Simulation summary

| Crystal | Space group | Case | Method | Remark | Harmonic average of the effective mass of holes over crystal directions [m₀] |
|---|---|---|---|---|---|
| Cu5Cl4Br | I4/mmm | - | DFT-PBE | - | 0.809 |
| SnCdO<sub>3</sub> | C2/m | +2% equibiaxial strain in (010) | DFT-PBEsol | doubtful: the gap is so narrow that the bands may be inverted | 4.180 |